Computed values

At the HSE06 without dispersion (on r2SCAN+rVV10's structures) level, Cr1 Nb1 Te5 (space group P21/m, #11) (scheme: MBD-FI, parts: layers) shows an E_exf (HSE06, no dispersion) of 0.8 meV/Å².

According to r2SCAN, a single vanadium impurity atom in Hf3 N1 Zr1 (space group Cm, #8) has a V solution enthalpy of 0.90 eV, a V dissolution enthalpy under solute-saturated conditions of 0.90 eV and a misfit volume of V of -6.0 Å3.

According to r2SCAN, B4 Ca1 Fe4 (space group P42/n, #86) has a volume of 10.6 A^3/atom.

At the r2SCAN level, Pu2Pd2In (space group P4/mbm) shows a formation enthalpy of -0.69 eV/atom.

At the r2SCAN level, TmCoB (space group P4/nmm) shows a ρ_calc of 8.83 g cm⁻³, an E_compound − E_competing phases of 4 meV per atom and a N(E_F) of 0.37 per eV per atom.

At the r2SCAN level, a single fluorine impurity atom in C1 Ta1 V2 (space group Cmcm, #63) shows an enthalpy of solution of F substituting for C of -0.21 eV, a solution energy of F on the C site at saturation of 4.31 eV and a change in supercell volume on replacing one carbon atom with fluorine of 4.0 Å3.

At the r2SCAN+rVV10 level, KAuSe (space group Cmcm) (no spin) shows a ρ_calc of 6.11 g cm⁻³ and a cohesive energy (E_coh) of 3.28 eV/atom.

According to r2SCAN, Cs16 F15 I1 (space group Fm-3m, #225) has a volume of 26.4 A^3/atom.

At the r2SCAN (on a learned potential's structures, which DFT didn't relax again where its forces were small, with any size correction from that potential's own relaxations) level, SnNb2O6 (space group C2/c) (ion: Cu, by: interstitial, directions: 1) (remark: here with no correction for the supercell's size) shows a migration energy E_m of Cu_i along the easiest route of 0.434 eV.

At the r2SCAN level, B1 P1 Si2 (space group Pca21, #29) shows a ρ_calc of 2.65 g cm⁻³, an E_compound − E_competing phases of 190 meV per atom and a cohesive energy (E_coh) of 4.78 eV/atom.

At the r2SCAN level, Mo1 N1 Ta1 (space group P4/nmm, #129) shows an elongation of the Wulff polyhedron of 1, an equilibrium crystal shape (ECS) flatness of 1.74, a proportion of the equilibrium particle surface occupied by the dominant facet type of 47 %, an average surface energy γ_avg of the Wulff particle of 2.097 J/m^2, a nanoparticle formation energy (size 5 nm) of -0.649 eV/atom and a sphericity (Wulff construction) of 0.82.

At the HSE06 level, Ag2 Ga2 S1 Te3 (space group C2, #5) shows a theoretical lowest direct bandgap of 1.44 eV and a theoretical band-gap energy (incl. SOC) of 1.29 eV.

According to r2SCAN, Ag1 Ga5 O8 (space group F-43m, #216) has a volume of 10.9 A^3/atom.

At the r2SCAN level, Fe5 Pd7 (space group C2/m, #12) shows a volume of 14.0 A^3/atom.

According to r2SCAN, Ga3 Ni4 Si1 (21-31) (space group R3, #146) (remark: on the NiGa side of (21−31), with the saddle 0.36 eV below the gas) has a H2 dissociation barrier starting from the gas-phase molecule at the r2SCAN level of 0 eV.

At the r2SCAN level, B6 Cr2 La1 (space group Immm, #71) shows a magnetization M of 0.00 Bohr magnetons per atom.